Computed values

Compound; Case; Functional; Remark; Result
a shorted capacitor of tetragonal (P4mm) PbTiO3 (001) between RuO2-ended SrRuO3(001) electrodes; 17 cation planes thick, ending in PbO, at -2% biaxial strain, cubic perovskite SrRuO3 strained to fit the film, abrupt single-domain model; r²SCAN+rVV10; not checked against measurements; "mid-film ε_⊥ (vs. bulk clamped to the film's in-plane lattice) -2.6 %; average out-of-plane polar cation–anion displacement in the bulk 0.54 Å"
shorted BaTiO3-based FeCAP (P4mm phase, (001) orientation) with Al(001) electrodes; 16 cation planes thick, ending in TiO2 below and BaO above, fcc Al strained to fit the film, abrupt single-domain model, polarized away from the top interface; r²SCAN+rVV10; "not checked against measurements; an electrode reconstructed"; mid-film ε_⊥ (vs. bulk clamped to the film's in-plane lattice) -0.4 %
shorted PbTiO3-based FeCAP (P4mm phase, (001) orientation) with V(001) electrodes; 16 cation planes thick, ending in TiO2 below and PbO above, bcc V strained to fit the film, abrupt single-domain model, polarized toward the top interface; r²SCAN+rVV10; "not checked against measurements; the electrode is strained by up to 7.9%"; mid-film ε_⊥ (vs. bulk clamped to the film's in-plane lattice) 1.0 %
shorted BaTiO3-based FeCAP (P4mm phase, (001) orientation) with Rh(001) electrodes; 17 cation planes thick, ending in TiO2, fcc Rh strained to fit the film, abrupt single-domain model; r²SCAN+rVV10; not checked against measurements; "mid-film ε_⊥ (vs. bulk clamped to the film's in-plane lattice) -0.7 %; average out-of-plane polar cation–anion displacement in the bulk 0.14 Å"